DFT results

(101) surface of α-cristobalite SiO2 with a single-silanol density of 4.9 nm⁻², C atom (in C8H14HfNO; bonded to 3 H and N; one of 2 alike) of the adsorbed product of the step O-Hf(C5H5)(NMe2)2* + MeOH → O-Hf(C5H5)(NMe2)(OMe)* + HNMe2 (earlier: HfCp(NMe2)3 binds at O-H and loses NMe2 as HNMe2), surface coverage 0.61 nm⁻²; r2SCAN+rVV10 (remark: the product may have lower forms); length of the shortest carbon–hydrogen bond 1.09 angstrom; C-H bond length (max) 1.10 angstrom; r(C-N) 1.45 angstrom; z coordinate relative to the highest non-hydrogen atom of the slab without adsorbate 1.7 angstrom
a Si dangling bond (backed by two N and one O) with added H near the interface of Si4O5N2 on Si(001), 1.9 Å into the amorphous Si4O5N2 from interface 1; HISS (remark: one site in one model; a lower structure may be missing; not checked against measurements); passivation energy relative to H2 molecules (negative if exothermic) with the Fermi level at Si midgap -1.32 eV
pristine Ni(111), ordered monolayer of the thiol C4H10S (R-SH → RS* + ½ H2, R = butyl); optB88-vdW on rev-vdW-DF2 geometries (remark: this kind of calculation missed its lab check); SAM packing density with the lowest energy per adsorbate (3.85 vs 4.81 vs 5.5) 4.81 molecules/nm²
4H-silicon carbide, interstitial Fe (Fe_i), polytype 4H, charge state 0, N↑ − N↓ = 2, directional avg.; HSE06 (partly with r2SCAN force constants) + T-matrix and Boltzmann transport (remark: the same calculation in r2SCAN missed its lab check; leaves out scattering by the defect's spin or reorientation; from a small supercell, whose images affect the defect strongly); phonon thermal conductivity at room temperature and a defect density of 1 × 10¹⁷ cm⁻³ 468 W m-1 K-1; lattice thermal conductivity κL (300 K, 1e18 defects/cm³) 442 W m-1 K-1; lattice heat conductivity for 1 × 10¹⁹ defects per cubic centimeter at room temperature 326 W m-1 K-1; 300 K lattice thermal conductivity at a defect density of 1E20 cm-3 151 W m-1 K-1
bare Pnma-NiSi(010) (shortest cell edge along b), surface Si atom (bonded to 4 Ni, and to O of the adsorbate; 0.1 Å above the adsorbate-free surface's top heavy atom) beside reacted NO (split into N (on Ni and Si) and O (on Si)), surface coverage 0.89 nm⁻²; RPBE ΔSCF on r2SCAN+rVV10 geometries (remark: its lab check passed, but had no case like this; the thin slab distorts; the surface is metastable, as it has a lower form; other products may be lower); Si 2p3/2 core-level binding energy relative to EF (calibrated against one experimental peak) 99.87 eV; Si 2p3/2 binding energy shift relative to the substrate peak 0.19 eV
monoclinic hafnium dioxide (P2_1/c), Al–H complex (Al_Hf–H_i), net spin moment: 1 μB for charge +1, 0 μB for charge 0; HSE06 + one-dimensional multiphonon theory (remark: the same atoms are lower as another defect; the host also self-traps holes; from an extrapolated curve; such values missed their lab check badly, and real capture can be far faster); hole trapping cross-section at room temperature, direct multiphonon mechanism, trap charge 0 before capture 4.4e-16 cm²; hole trapping cross-section at 150 K, direct multiphonon mechanism, trap charge 0 before capture 2.6e-16 cm²; hole trapping cross-section at 450 K, direct multiphonon mechanism, trap charge 0 before capture 6e-16 cm²; hole capture coefficient Cp at room temperature by direct multiphonon capture, initial charge state 0 2.9e-09 cm³/s; Ea of the hole-capture cross-section σp(T) around 300 K (initial charge state q = 0) 0.02 eV
dissociative electron attachment to gas-phase B(SiH3)3 producing B(SiH3)2⁻ and SiH3; CCSD(T)//ωB97X-D3(BJ) (remark: not checked against measurements); thermodynamic threshold (T = 0 K) 1.86 eV
H2O2 + Ga(OH)2(AsH2)(H2O) reaction yielding H2O + Ga(OH)2(OAsH2)(H2O) in water, undissociated solutes at 1 mol L⁻¹ in pure water, no explicit solvent molecules; LC-ωPBE-D3(BJ)/SMD//B3LYP-D4 (remark: checked against only a few measurements); reaction free energy at 25 °C -309.0 kJ mol⁻¹
solid Al2(OSiMe3)2H4, molecular crystal, space group C2/c, Z = 2 in the primitive cell; rev-vdW-DF2; average Al–O bond length 1.875 angstrom; minimum intermolecular Si–H distance 2.99 angstrom; min. intermol. H-H dist. 2.28 angstrom; minimum intermolecular O–H distance 2.59 angstrom; min. intermol. Al-Al dist. 2.76 angstrom
the gas-phase dissociative electron attachment e⁻ + AlH3(PMe3) → AlH2(PMe3)⁻ + H; PBE0-D3(BJ)//ωB97X-D3(BJ) (remark: not checked against measurements); thermodynamic threshold (T = 0 K) 2.93 eV
w-Al0.75Sc0.25N with mutually compensating cation and nitrogen vacancies (4.17% and 4.17% of the respective sublattices), zero stress, one Al34Sc12N46 SQS supercell, coherent switching path through the planar layered-hexagonal structure; DFT-LDA; spontaneous polarisation along c, taken as half the switched charge 93.3 μC/cm2
titanium disilicide (Fddd), He bound to the Ti vacancy, 10 Si and 4 Ti around the helium atom; r²SCAN; nearest He–Si separation 2.50 angstrom; nearest He–Ti separation 3.23 angstrom; distance from He to the nearest ideal Ti lattice site (vacant) 0.00 angstrom
polar Pca2₁ Hf0.5Zr0.5O2 containing Pb on 3.12% of cation sites together with compensating O-site vacancies on 1.56% of O sites, unstressed, one Zr16Hf15PbO63 special quasi-random structure, single-domain, long axis labelled 1, positive 3 along the polarization relative to the fluorite parent phase; r²SCAN (remark: not checked against measurements); C11 351 GPa; C22 372 GPa; C33 373 GPa; C23 120 GPa; C13 100 GPa; C12 130 GPa
a-InGaZnO4 at a low density of 4.75 g/cm³, O atom (bonded to 2 In and 1 Ga at 1.84 to 2.19 Å), quenched structure 4, no defects; HSE06 on r2SCAN geometries (remark: such values missed their lab check; a learned potential made the glass); ¹⁷O quadrupole coupling C_Q (eQV_zz/h) 5.35 MHz
polar orthorhombic (Pca21) HfO2 with Ce on 6.25% of the cation sites, (111) film at +1% biaxial strain, one quasi-random Hf30Ce2O64 cell, uniform polarization reversal with oxygen crossing the cation planes, through Pbcm; HSE06 on r2SCAN+rVV10 geometries (remark: not checked against measurements); ΔEsw (switching barrier) 201.0 meV per formula unit
step in which adsorbed CH2CHCCH2 and adsorbed O react to give adsorbed CH2CCHCH and adsorbed OH on Ru(10-15); RPBE//rev-vdW-DF2 (remark: not checked against measurements); reaction energy with each species adsorbed separately 0.16 eV
amorphous indium gallium zinc oxide with an atomic ratio of In:Ga:Zn = 5:1:6, O atom (bonded to 2 In and 2 Zn; to 2 In and 1 Zn without the defect; 3.09 Å from the defect) at an O vacancy (charge 0; the missing O was bonded to 2 In, 1 Ga and 1 Zn; nearest metals Ga at 1.6 Å, In at 1.8 Å, Zn at 2.3 Å, In at 2.7 Å and In at 3.5 Å); r²SCAN (remark: not checked against measurements; a learned potential made the glass; with the core hole its sign may differ); initial-state O 1s core-level shift (CLS) from the mean O binding energy in the defect-free film -0.43 eV; initial-state chemical shift of the O 1s XPS binding energy from the same atom's defect-free value 0.23 eV
polar Pca2₁ ZrO2 containing La on 6.25% of cation sites together with compensating O-site vacancies on 1.56% of O sites, (111) layer biaxially strained by +2%, one Zr30La2O63 quasirandom cell, no configurational averaging; GGA-PBEsol (remark: not checked against measurements); calculated band gap (counting any defect levels) 3.43 eV
the gas-phase dissociation ZnClBr → ZnBr + Cl; ωB97M-V//ωB97X-D3(BJ) (remark: not checked against measurements); bond dissociation energy at 0 K 4.37 eV
amorphous indium gallium zinc oxide with an atomic ratio of In:Ga:Zn = 2:1:2, Zn atom (bonded to 4 O; 3.69 Å from the defect) at an O vacancy (charge 0; the missing O was bonded to 1 In, 1 Ga and 2 Zn; nearest metals Zn at 1.6 Å, Ga at 1.8 Å, Zn at 1.8 Å, In at 2.9 Å and Zn at 3.4 Å); r²SCAN (remark: not checked against measurements; a learned potential made the glass; with the core hole its sign may differ); initial-state Zn 1s core-level shift (CLS) from the mean Zn binding energy in the defect-free film 0.17 eV; initial-state chemical shift of the Zn 1s XPS binding energy from the same atom's defect-free value -0.13 eV
gas-phase bond fission of SnH(NH2)3 yielding Sn(NH2)3 + H; CCSD(T)//ωB97X-D3(BJ) (remark: not checked against measurements); bond dissociation energy at 0 K 3.03 eV
tungsten (Pm-3n), one fluorine atom captured by a single vacancy, lowest-energy W site, F coordinated by 3 W; r²SCAN (remark: not checked against measurements); interstitial F–vacancy binding energy without zero-point correction (positive = attractive) 3.37 eV; ZPE-corrected binding energy of interstitial fluorine to the vacancy (positive for attraction) 3.38 eV
adsorbed Rh(CH2CHCH2)(CO)2 on the Si-terminated (011) surface of MnP-type RhSi (axis convention b < a < c); optB88-vdW//rev-vdW-DF2 (remark: the same calculation in rev-vdW-DF2 missed its lab check on binding energies); harmonic free energy of adsorption at 10 Pa and 200 °C -1.19 eV; harmonic free energy of adsorption at 10 Pa and 300 °C -0.88 eV; harmonic free energy of adsorption at 10 Pa and 400 °C -0.56 eV
an isolated pair of neutral Co and Ge atoms, lowest electronic state found, spin-unrestricted; scalar-relativistic LDA (remark: unlike r2SCAN's); excess of α over β electrons at an interatomic distance of 1 Å 1
ruthenium aluminide (Pm-3m), F bound to the Al vacancy, F with 2 Al and 2 Ru neighbors, one Ru leaving its site to form the antisite Ru_Al, incl. vacancy formation, μ_F from F2(g), μ_Al from pure Al; r2SCAN+rVV10 on rescaled r2SCAN geometries (remark: not checked against measurements); E_sol (no ZPE) 1.65 eV; ΔE_sol (with r2SCAN ZPE correction) 1.66 eV
gaseous ZnCl2(C2H4), name: dichloro(ethylene)zinc; ωB97M-V//ωB97X-D3(BJ); Cl 3p weight in the hole orbital created by vertical ionization 60 %; C 2p weight in the hole orbital created by vertical ionization 34 %; rms radius of the orbital vacated by ionization without geometry relaxation 2.4 angstrom
gaseous CHFCl2, name: dichlorofluoromethane; PBE0-D3(BJ)//ωB97X-D3(BJ); IP_vert 11.55 eV; adiabatic ionization energy (AIE) 11.08 eV
gas-phase reaction Sc(OiPr)3 + NH3 → Sc(NH2)(OiPr)2 + iPrOH; PBE0-D3(BJ); size of the imaginary frequency along the reaction coordinate at the transition state 651 cm^-1; TS N-H bond distance (cleaving bond) 1.457 angstrom; TS Sc-O bond distance (cleaving bond) 2.131 angstrom; length of the incipient O-H bond at the first-order saddle point 1.117 angstrom; length of the incipient Sc-N bond at the first-order saddle point 2.147 angstrom
clean AlN(10-10) with adsorbed CO, non-dissociative adsorption, θ = 1.08 nm⁻²; r2SCAN+rVV10; minimum C-Al distance between adsorbate C and surface Al 2.15 angstrom; largest Δd(C-O) on adsorption 0.004 angstrom
erbium-doped GaN, rocksalt phase, doping level 50% of cation sites, no applied stress, one SQS realization with cell contents Ga24Er24N48; r2SCAN+rVV10 (remark: this method missed its lab check); energy above the wurtzite phase 229.9 meV per formula unit
O/2H-WSe2 (adatom on a free-standing monolayer, εxx = εyy = +4%); r2SCAN+rVV10; most stable charge state for EF at midgap 0.00 e
silicon, Zn–O complex (Zn_Si–O_i), charge 0, atom: O with 2 Si at 1.73 Å and 1 Zn at 2.05 Å, part of the defect; r2SCAN ΔSCF (remark: such values missed their lab check; one k-point can split like atoms by about 0.3 eV); O 1s core-level binding energy shift relative to interstitial O in charge state 0 0.68 eV; initial-state component of the O 1s XPS chemical shift, referenced to the oxygen interstitial in the 0 charge state 1.13 eV; final-state component of the O 1s CLS (vs. O_i with q = 0) -0.45 eV